| Compound | Symmetry | Case | Functional | Remark | Result |
|---|---|---|---|---|---|
| Co4CuAl5 | No. 123 | (110) face, 8.0 Å film | r2SCAN meta-GGA | - | density of states within about 0.2 eV of the Fermi level 0.568 states/eV per atom |
| Ag2SnTe3 | Fdd2 | (010) surface, 6.8 Å film | PBEsol+D3(BJ) | doubtful: it includes the strain energy of another functional's geometry | surface energy 0.57 J/m² |
| GeBiSbTe4 | No. 12 | sheet, 2 layers | rev-vdW-DF2 | - | ionization potential 4.88 eV |
| SrCaHgAs2 | Cmc21 | (100) surface, 8.7 Å film | r2SCAN+SOC | doubtful: it includes the strain energy of another functional's geometry | surface energy 0.90 J/m² |
| RuCo2Ni2Al5 | No. 8 | (11-20) face, 8.1 Å film | r2SCAN meta-GGA | - | work function 4.86 eV |
| ordered In0.75Ga0.25Te0.125Se0.875 | - | sheet | HSE06 hybrid DFT | - | theoretical widest gap near the Fermi level 2.255 eV; theoretical gap between filled and empty levels 2.255 eV |
| anticotunnite magnesium silicide | - | Sn_Mg (12-fold site), 1 in 16 | r2SCAN meta-GGA | - | lattice constant a 6.987 Å; lattice constant b 4.206 Å; lattice constant c 8.069 Å; mean distance from the doped site to its 12 nearest neighbours 3.072 Å; change in volume per atom 1.071 % |
| ZnGeSn2O6 | No. 146 | Bi_Ge, 1 in 4 | r2SCAN+SOC | - | substitution energy 0.88 eV |
| ordered Ge2.5Si1.5C | No. 44 | (100) face, 7.2 Å film | mBEEF | - | work function 4.76 eV |
| Ag3Al5 | No. 10 | neutral Al_Ag (next to 5 Ag and 7 Al), 32-atom cell | r2SCAN meta-GGA | - | mean outward shift of the defect site's first shell of neighbours -0.004 Å; largest shift of a host atom 0.098 Å |
| Au7Zn | No. 225 | In_Zn, 1 in 4 | HSE06 hybrid DFT | - | density of states within about 0.4 eV of the Fermi level 0.258 states/eV per atom |
| Ca3SiO | No. 74 | Sc_Ca (11-fold site), 4.17% Sc | TASK | doubtful | net spin moment of the cell 0.185 μB; largest spin moment on one atom 0.143 μB |
| HoAuPb | F-43m | (110) surface, 4.8 Å film | DFT (PBEsol) | - | surface energy 0.96 J/m² |
| TiSnTaS6 | No. 8 | - | HSE06+D3(BJ) | - | theoretical band gap 0.00 eV |
| Co2Pt2Ni3 | No. 160 | - | SevenNet-l3i5 (machine-learned potential) | - | volume 12.7 Å³ per atom |
| La2IrAu3Al4 | No. 115 | neutral Al_Au (5-fold site), 30-atom cell, from the pure elements | PET-MAD-S 1.6 (machine-learned potential) | - | defect formation energy 1.06 eV |